Compound	Symmetry	Functional	Remark	Result
rock-salt GaP	Fm-3m	GGA-PBEsol	-	N(E) within ~0.4 eV of E_F 0.466 states/eV per atom; maximum zone-centre phonon frequency ω_max of the modelled cell 273.6 1/cm
Ag3O6ScY2	C2/m	GGA-PBEsol	-	m_e* 0.60 m₀
AlGa2O7Sb	Cm	GGA-PBEsol	-	m_e* 0.33 m₀
Bi4GeMg2Pb	I-4	GGA-PBEsol	without LO-TO splitting	top zone-centre optical mode 238 1/cm